Computed values

According to PET-OMat-S (machine-learned potential), the (101) surface of Sc3Cu2Al (space group P4/mmm) (9.2 Å film) has an E_surf of 1.44 J m⁻². According to vdW-DF-cx, a Ti₂Rh(110) slab (space group No. 139) (10.7 Å thick film) has an electronic DOS in a window of about ±0.2 eV centered on the Fermi energy of 1.073 states/eV per atom. According to r²SCAN+rVV10, a neutral Ba vacancy (site 1 of 2) in Ba3Ti2MoO9 (space group P-3m1) (30-atom cell, from the pure elements) has a ΔEf of 5.38 eV. According to r2SCAN, a Se atom occupying an I lattice site in KICl₂ (potassium dichloroiodate) (space group No. 166) (1 in every 7 substituted) has an a-axis length of 4.961 Å, a lattice constant c of 23.28 Å, a mean dopant-site bond length (CN = 2) of 2.420 Å and a relative change in mean atomic volume of -1.113 %. According to r2SCAN, the (100) surface of Y2RhAl4Ge2 (space group I4/mmm) (4.2 Å film) has an E_surf of 1.42 J m⁻². At the r²SCAN+rVV10 level, a Rb₂MgHF₃(100) slab (space group No. 71) (4.0 Å thick film) shows an electron affinity of 0.31 eV. According to HSE06+D3(BJ), a nanosheet of PdTaF₆ (space group No. 12) (1 ML) (remark: doubtful: it includes the strain energy of another functional's geometry) has an E_f of -2.44 eV per atom. At the PBEsol level, Sn substituting for In in Ag5In (space group R3m) (1 in 4) (remark: doubtful) shows an electronic DOS in a window of about ±0.4 eV centered on the Fermi energy of 0.252 states/eV per atom. According to r2SCAN, BeMg₂SeS₂ (space group No. 8) has a mean atomic volume of 20.9 A^3/atom. At the PBEsol+D3(BJ) level, Ga₅Al₃Te₃Se₅ (space group No. 156) shows a theoretical width of the largest electronic gap close to EF of 0.549 eV and a theoretical energy gap between occupied and unoccupied states of 0.549 eV. At the HISS level, YGeS (space group I4/mmm) shows an electronic DOS in a window of about ±0.4 eV centered on the Fermi energy of 0.266 states/eV per atom. According to r2SCAN, Nb3HfO8 (space group Pmmm) has an a-axis length of 3.021 Å, a length of lattice vector b of 6.865 Å, a lattice constant c of 6.941 Å, a theoretical density of 6.752 g/cc, an average nearest-neighbour interatomic distance of 2.031 Å and a mean bond length at the Nb site for 6-fold coordination of 2.059 Å.